First-principles data

Si3CO8 in C2 | PBE | electron effective mass 0.53 m_0
SnGe2Si3N8 in Pm | optB88-vdW | electron effective mass 0.36 m_0
GeSi₂O₆ in C2, +3% isotropic strain within the (001) plane | PBE | electron effective mass 0.57 m_0
TlGeI3 in R3m | LDA (remark: doubtful: the gap is so narrow that the bands may be inverted) | electron effective mass 0.14 m_0
WMo₃S₈ in Pmm2, +1% isotropic strain within the (010) plane | r2SCAN+rVV10 | electron effective mass 0.61 m_0
BeCd₃S₂Se₂ in P3m1, (11-20) biaxial strain, ε_∥ = +1%, ε_⊥ = 0 | PBE | electron effective mass 0.13 m_0
MgCd2HgTe4 in Cm | PBE+D3(BJ) | electron effective mass 0.07 m_0
Na2CO3 in C2/m, +0.75% biaxial strain in the (001) plane | r²SCAN | electron effective mass 0.61 m_0
CdMnSe2 in Pm | PBE+U | electron effective mass 0.13 m_0
MgCdTe2 in R3m, -3% biaxial strain in the (0001) plane | GLLB-SC | electron effective mass 0.15 m_0
CaSrSn₂O₆ in P4/mmm | PBEsol | electron effective mass 0.21 m_0
monoclinic LiBO₂, pressurized to 4 GPa | PW91 (remark: doubtful) | electron effective mass 2.01 m_0
InAl₂Sb₃ in P1, under uniaxial strain of +4.5% in the [001] direction | PBE (remark: doubtful: it relaxed to a cell whose proportions differ from the given one's by over 8%) | electron effective mass 0.03 m_0
CaPbHf₂O₆ in P4/mmm, same cell size and shape as CaPbTi₂O₆ | PBE | electron effective mass 0.67 m_0
PbTiN₂ in P3m1 | PBE+D3(BJ) | electron effective mass 0.47 m_0
GaAlSb₂ in P3m1, under uniaxial strain of -1.5% in the [11-20] direction | PBE+D3 | electron effective mass 0.05 m_0
CaAl₂ZrO₆ in R32 | SCAN | electron effective mass 1.39 m_0
TaVO₅ in P2₁/m, pressurized to 3 GPa | r2SCAN+rVV10 (remark: doubtful) | electron effective mass 3.51 m_0
Ca₂ZnO₂Cl₂ in I4/mmm, pressurized to 5 GPa | r²SCAN | electron effective mass 0.72 m_0
GeSiO₄ in P2, -1.5% uniaxial deformation along [001], cell otherwise fixed | r²SCAN | electron effective mass 0.50 m_0
PbZnS₂ in P-6m2 | rVV10 (remark: doubtful) | electron effective mass 0.19 m_0
39R-SiC | mBJ | electron effective mass 0.52 m_0 [experimental value: SiC (phase not stated): electron mass = 0.6 m_e (mean value)]
CaSrTi₂O₆ in Amm2, -3% isotropic strain within the (001) plane | LDA | electron effective mass 0.53 m_0
cubic LaAlO₃ in Pm-3m, +0.8% isotropic strain within the (001) plane | PW91 | electron effective mass 0.56 m_0
CsMgCl₃ in R-3m | LDA | electron effective mass 0.41 m_0
CdPTe3 in C2/m, +2.4% biaxial strain in the (001) plane | PBEsol+D3(BJ) (remark: doubtful) | electron effective mass 0.33 m_0
HfZrSn₂Se₈ in C2 | PBE | electron effective mass 0.64 m_0
SnGeSi₂O₈ in Pmmm, +1.5% [100]/[001] shear strain | PBE | electron effective mass 0.28 m_0
TiO₂ in P3₂21, under uniaxial strain of -0.8% in the [1-100] direction | PBEsol+U | electron effective mass 1.41 m_0 [experimental value: unstrained TiO2 (anatase, I41/amd): electron mass = 1 m_e (single crystal)]
TiSnPt₂S₈ in C2/m | PBE | electron effective mass 0.40 m_0
α-cristobalite SiO2 in P41212, +1.2% uniaxial strain along [100] | r²SCAN | electron effective mass 0.54 m_0 [experimental value: SiO2 (amorphous): electron mass = 0.5 m_e (film, tunnelling effective mass, thermally grown thin oxide, Fowler-Nordheim tunnelling)]
Pb₂BiNbO₆ in Pmm2, pressurized to 6 GPa | r2SCAN+rVV10 | electron effective mass 0.46 m_0